Computed values

Compound & Theory & Remark & Nearest-neighbor Ta distance at the saddle point of the minimum-barrier hop [Å] & Elevation above the unadsorbed surface's outermost atom at the activated state of the easiest hop [Å] & QTAIM (Bader) charge at the saddle point of the lowest-barrier hop [e] & Absolute Hirshfeld spin moment of the adatom at the saddle point of the easiest hop [μB] \\
\hline
single tungsten adatom on Ta(110) whose surface layer is a quarter Pd & r2SCAN+rVV10 & the added element's arrangement is assumed & 2.39 & 1.84 & -0.46 & 0.74 \\